Calculated properties

Q: What does PBE0-D3(BJ) give for the gas-phase reaction In(OtBu)3 → In(OtBu)2 + OtBu (remark: not checked against measurements)?
A: The bond dissociation enthalpy at 298 K is 285.1 kJ/mol and the reaction entropy at 298 K and 1 bar is 205 J/(mol K).

Q: What does PBE0-D3(BJ) give for the gas-phase reaction GaBr3(NHMe2) → GaBr3 + HNMe2 (remark: this method missed its lab check)?
A: The bond dissociation enthalpy at 298 K is 146.4 kJ/mol and the reaction entropy at 298 K and 1 bar is 167 J/(mol K).

Q: What does PBE0-D3(BJ) give for the gas-phase reaction Pt(dmp)2 → Pt(dmp) + dmp (dmp: 3-dimethylaminopropyl) (remark: not checked against measurements)?
A: The bond dissociation enthalpy at 298 K is 407.9 kJ/mol and the reaction entropy at 298 K and 1 bar is 257 J/(mol K).

Q: What does ωB97M-V//PBE0-D3(BJ) give for the gas-phase reaction Sc(allyl)3 → Sc(allyl)2 + allyl (remark: not checked against measurements)?
A: The bond dissociation enthalpy at 298 K is 290.0 kJ/mol, the Gibbs energy of reaction at 298 K and 1 bar is 237 kJ/mol, the Gibbs energy of reaction at 500 K and 1 bar is 200 kJ/mol and the Gibbs energy of reaction at 700 K and 1 bar is 164 kJ/mol.

Q: What does CCSD(T)//PBE0-D3(BJ) give for the gas-phase reaction TiF4(NMe3) → TiF4 + NMe3 (remark: not checked against measurements)?
A: The bond dissociation enthalpy at 298 K is 105.9 kJ/mol.

Q: What does PBE0-D3(BJ) give for the gas-phase reaction SeH(NH2) → SeH + NH2 (remark: not checked against measurements)?
A: The bond dissociation enthalpy at 298 K is 234.0 kJ/mol and the reaction entropy at 298 K and 1 bar is 140 J/(mol K).

Task: estimate the ωB97M-V//PBE0-D3(BJ) result for the gas-phase reaction SnCl3(NEt2) → SnCl2(NEt2) + Cl.
Answer: bond dissociation enthalpy at 298 K 329.5 kJ/mol, Gibbs energy of reaction at 298 K and 1 bar 286 kJ/mol, Gibbs energy of reaction at 500 K and 1 bar 255 kJ/mol and Gibbs energy of reaction at 700 K and 1 bar 225 kJ/mol

Task: estimate the ωB97M-V//PBE0-D3(BJ) result for the gas-phase reaction Mg(acac)2(NH3) → Mg(acac)2 + NH3 (acac: acetylacetonato) (remark: not checked against measurements).
Answer: bond dissociation enthalpy at 298 K 50.8 kJ/mol, Gibbs energy of reaction at 298 K and 1 bar 18 kJ/mol, Gibbs energy of reaction at 500 K and 1 bar -6 kJ/mol and Gibbs energy of reaction at 700 K and 1 bar -30 kJ/mol

Q: What does ωB97M(2)//PBE0-D3(BJ) give for the gas-phase reaction GeCl2(OMe2) → GeCl2 + Me2O (remark: not checked against measurements)?
A: The bond dissociation enthalpy at 298 K is 66.0 kJ/mol.

Task: estimate the ωB97M(2)//PBE0-D3(BJ) result for the gas-phase reaction PH2(NiPr2) → PH2 + NiPr2 (remark: not checked against measurements).
Answer: bond dissociation enthalpy at 298 K 274.3 kJ/mol

Q: What does CCSD(T)//PBE0-D3(BJ) give for the gas-phase reaction GeH3F → GeH2F + H?
A: The bond dissociation enthalpy at 298 K is 359.0 kJ/mol.

Q: What does r2SCAN-D4//PBE0-D3(BJ) give for the gas-phase reaction InCl2(dmae) → InCl2 + dmae (dmae: 2-dimethylaminoethoxo) (remark: not checked against measurements)?
A: The bond dissociation enthalpy at 298 K is 343.9 kJ/mol.

Task: estimate the CCSD(T)//PBE0-D3(BJ) result for the gas-phase reaction Rh(CO)3 → Rh(CO)2 + CO (remark: not checked against measurements).
Answer: bond dissociation enthalpy at 298 K 131.2 kJ/mol

Q: What does ωB97M-V//PBE0-D3(BJ) give for the gas-phase reaction InH → In + H (remark: not checked against measurements; spin-orbit coupling is treated only roughly)?
A: The bond dissociation enthalpy at 298 K is 242.5 kJ/mol, the Gibbs energy of reaction at 298 K and 1 bar is 218 kJ/mol, the Gibbs energy of reaction at 500 K and 1 bar is 201 kJ/mol and the Gibbs energy of reaction at 700 K and 1 bar is 184 kJ/mol.

Q: What does CCSD(T)//PBE0-D3(BJ) give for the gas-phase reaction Zr(SiH3)(OMe)3 → Zr(OMe)3 + SiH3 (remark: not checked against measurements)?
A: The bond dissociation enthalpy at 298 K is 258.2 kJ/mol.

Q: What does r2SCAN-D4//PBE0-D3(BJ) give for the gas-phase reaction Si(NMe2)3(StBu) → Si(NMe2)3 + StBu (remark: not checked against measurements)?
A: The bond dissociation enthalpy at 298 K is 353.0 kJ/mol.

Q: What does ωB97M-V//PBE0-D3(BJ) give for the gas-phase reaction Ta(SiMe3)Cl4 → TaCl4 + SiMe3 (remark: not checked against measurements)?
A: The bond dissociation enthalpy at 298 K is 197.7 kJ/mol, the Gibbs energy of reaction at 298 K and 1 bar is 144 kJ/mol, the Gibbs energy of reaction at 500 K and 1 bar is 106 kJ/mol and the Gibbs energy of reaction at 700 K and 1 bar is 70 kJ/mol.

Q: What does ωB97M-V//PBE0-D3(BJ) give for the gas-phase reaction Zn(acac)2(AsH3) → Zn(acac)2 + AsH3 (acac: acetylacetonato) (remark: not checked against measurements; a ligand is only loosely held)?
A: The bond dissociation enthalpy at 298 K is 12.4 kJ/mol, the Gibbs energy of reaction at 298 K and 1 bar is -20 kJ/mol, the Gibbs energy of reaction at 500 K and 1 bar is -45 kJ/mol and the Gibbs energy of reaction at 700 K and 1 bar is -70 kJ/mol.

Task: estimate the ωB97M-V//PBE0-D3(BJ) result for the gas-phase reaction SnMe3(NH2) → SnMe3 + NH2 (remark: not checked against measurements).
Answer: bond dissociation enthalpy at 298 K 324.4 kJ/mol, Gibbs energy of reaction at 298 K and 1 bar 280 kJ/mol, Gibbs energy of reaction at 500 K and 1 bar 250 kJ/mol and Gibbs energy of reaction at 700 K and 1 bar 220 kJ/mol

Q: What does ωB97M(2)//PBE0-D3(BJ) give for the gas-phase reaction BiEt3 → BiEt2 + Et (remark: not checked against measurements)?
A: The bond dissociation enthalpy at 298 K is 205.8 kJ/mol.

Task: estimate the CCSD(T)//PBE0-D3(BJ) result for the gas-phase reaction SiMe3(CH2tBu) → SiMe3 + CH2tBu.
Answer: bond dissociation enthalpy at 298 K 367.7 kJ/mol

Task: estimate the PBE0-D3(BJ) result for the gas-phase reaction Cr(vtms)(CO)5 → Cr(vtms)(CO)4 + CO (vtms: vinyltrimethylsilane) (remark: this method missed its lab check).
Answer: bond dissociation enthalpy at 298 K 127.0 kJ/mol and reaction entropy at 298 K and 1 bar 149 J/(mol K)

Q: What does ωB97M(2)//PBE0-D3(BJ) give for the gas-phase reaction SiCl2(NMe3) → SiCl2 + NMe3 (remark: not checked against measurements)?
A: The bond dissociation enthalpy at 298 K is 117.7 kJ/mol.

Q: What does CCSD(T)//PBE0-D3(BJ) give for the gas-phase reaction SiH2Me2 → SiH2Me + Me?
A: The bond dissociation enthalpy at 298 K is 373.5 kJ/mol.